| Crystal | Space group | Theory | Remark | Result |
|---|---|---|---|---|
| In5SnSb3Te | P1 | r2SCAN with spin–orbit coupling | The undoped crystal's own electrons and holes change the coefficient by 10 μV/K or more up to 10¹⁹ per cm³ at 300 K, up to 10¹⁹ at 600 K and up to 10²⁰ at 900 K, and the second set's often at heavier doping and lower temperature too. Those values, of which some even have their sign reversed, hang on the gap, and on giving electrons and holes the same relaxation time. r2SCAN usually makes a gap too narrow. HSE06 gives these bands a gap of 0.12 eV | undoped Seebeck coefficient (300 K) -75 μV/K; undoped Seebeck coefficient (600 K) -62 μV/K; undoped Seebeck coefficient (900 K) -73 μV/K |
| trigonal SrAl₂Si₂ | P-3m1, #164 | r2SCAN with spin–orbit coupling | The undoped crystal's own electrons and holes change the coefficient by 10 μV/K or more up to 10²⁰ per cm³ at 300 K, up to 10²⁰ at 600 K and up to 10²¹ at 900 K, and the second set's often at heavier doping and lower temperature too. Those values, of which some even have their sign reversed, hang on the overlap, and on giving electrons and holes the same relaxation time. r2SCAN can close a real gap. HSE06 gives these bands no gap | undoped Seebeck coefficient with scattering by density of states (300 K) -26 μV/K; undoped Seebeck coefficient with scattering by density of states (600 K) -44 μV/K; undoped Seebeck coefficient with scattering by density of states (900 K) -57 μV/K |
| hexagonal BaCuP | P6₃/mmc, #194 | HSE06 with spin–orbit coupling | - | undoped carriers of each sign (300 K) 1e+19 per cm³; undoped carriers of each sign (600 K) 3e+19 per cm³; undoped carriers of each sign (900 K) 5.9e+19 per cm³ |
| cubic MgSc₂S₄ (magnesium scandium sulfide) | Fd-3m, #227 | DFT-r2SCAN | - | isochoric specific heat at 298 K 0.642 J/(g K) |